amorphous InGaZnO4 of low density (4.75 g/cm³), O atom (bonded to 2 Ga and 1 Zn; 3.94 Å from the defect) at an O vacancy (charge 0; the missing O was bonded to 3 In; nearest metals In at 1.7 Å, In at 1.9 Å, In at 2.0 Å, Zn at 3.1 Å and Zn at 3.4 Å) / HSE06 on r2SCAN geometries (remark: such values missed their lab check; a learned potential made the glass) / electric quadrupole coupling constant C_Q of the O-17 nucleus 5.11 MHz